Computed values

With HSE12, we obtain for BaBF5 (Pmn2_1, No. 31) a strong optical absorption onset E_onset at 10 μm⁻¹ of 11.24 eV, an optical reflectivity at a wavelength of 589 nm of 3.094 %, a real part of the complex refractive index at 589 nm of 1.427, a 589 nm extinction coefficient of 0.000, a real part of the complex refractive index at 193 nm of 1.481 and a 193 nm extinction coefficient of 0.000. Calculations on In2Ga2Al3As7 (R3m, No. 160) (constrained to the In2Ga2Al3P7 lattice) with DFT (PBEsol) yield a strong optical absorption onset E_onset at 10 μm⁻¹ of 2.237 eV, an optical reflectivity at a wavelength of 589 nm of 36.59 %, a real part of the complex refractive index at 589 nm of 4.037, a 589 nm extinction coefficient of 0.310, a real part of the complex refractive index at 193 nm of 1.246 and a 193 nm extinction coefficient of 2.790. With r2SCAN+D3(BJ), we obtain for CTe14 (R-3m) a strong optical absorption onset E_onset at 10 μm⁻¹ of 1.184 eV, an optical reflectivity at a wavelength of 589 nm of 45.41 %, a real part of the complex refractive index at 589 nm of 4.145, a 589 nm extinction coefficient of 1.975, a real part of the complex refractive index at 193 nm of 2.061 and a 193 nm extinction coefficient of 1.314. Calculations on Sr2CuSb2O8 (C2/m, No. 12) (constrained to the Sr2CuP2O8 lattice) with DFT (PBEsol) yield a strong optical absorption onset E_onset at 10 μm⁻¹ of 2.760 eV, an optical reflectivity at a wavelength of 589 nm of 17.36 %, a real part of the complex refractive index at 589 nm of 2.417, a 589 nm extinction coefficient of 0.146, a real part of the complex refractive index at 193 nm of 2.154 and a 193 nm extinction coefficient of 0.751. With LAK, we obtain for Ag2GaAsSe4 (I-4, No. 82) a strong optical absorption onset E_onset at 10 μm⁻¹ of 1.562 eV, an optical reflectivity at a wavelength of 589 nm of 31.61 %, a real part of the complex refractive index at 589 nm of 3.277, a 589 nm extinction coefficient of 0.934, a real part of the complex refractive index at 193 nm of 1.889 and a 193 nm extinction coefficient of 1.816. Calculations on LaYbH2O4 (Pm) with r2SCAN meta-GGA yield a strong optical absorption onset E_onset at 10 μm⁻¹ of 5.425 eV, an optical reflectivity at a wavelength of 589 nm of 10.19 %, a real part of the complex refractive index at 589 nm of 1.938, a 589 nm extinction coefficient of 0.000, a real part of the complex refractive index at 193 nm of 2.446 and a 193 nm extinction coefficient of 0.619. With r2SCAN meta-GGA, we obtain for Cs3H2F (P-3m1) a strong optical absorption onset E_onset at 10 μm⁻¹ of 3.566 eV, an optical reflectivity at a wavelength of 589 nm of 7.060 %, a real part of the complex refractive index at 589 nm of 1.724, a 589 nm extinction coefficient of 0.000, a real part of the complex refractive index at 193 nm of 1.700 and a 193 nm extinction coefficient of 0.439. With r2SCAN-L, we obtain for cubic antiperovskite Ca3GeO a strong optical absorption onset E_onset at 10 μm⁻¹ of 1.029 eV, an optical reflectivity at a wavelength of 589 nm of 35.86 %, a real part of the complex refractive index at 589 nm of 3.348, a 589 nm extinction coefficient of 1.406, a real part of the complex refractive index at 193 nm of 1.200 and a 193 nm extinction coefficient of 1.597.